Calculated properties

With optB88-vdW//rev-vdW-DF2, we obtain for the dissociation of adsorbed CH<sub>2</sub>C(O)CHC(CH<sub>2</sub>)O into adsorbed CH<sub>2</sub>C(O)CHC(CH)O and H on CO-precovered Ru(0001) (3.9 CO per nm²) (1.02 nm² cell) (remark: the same calculation in rev-vdW-DF2 missed its lab check on clean surfaces' barriers) a forward barrier E<sub>a</sub>,fwd, referenced to the adsorbed reactant of 1.11 eV, a reverse activation energy relative to the separately adsorbed products of 0.64 eV and an E<sub>TS</sub>(covered) − E<sub>TS</sub>(clean), both relative to the gas phase of 0.26 eV.
With rev-vdW-DF2, we obtain for the reaction MoO2* → MoO* + O* on Mo(321) (remark: this method missed its lab check) a forward barrier E<sub>a</sub>,fwd, referenced to the adsorbed reactant of 0.96 eV.
Calculations on the reaction Rh(acac)(CO)2* → Rh(CH3C(O)CHC(CH2)O)(CO)2* + H* on Rh(111) precovered with 10.2 O per nm² (1.57 nm² cell, acac: acetylacetonate) with RPBE//rev-vdW-DF2 (remark: the reactant is unbound in this method, so this means little) yield a forward barrier E<sub>a</sub>,fwd, referenced to the adsorbed reactant of 1.68 eV.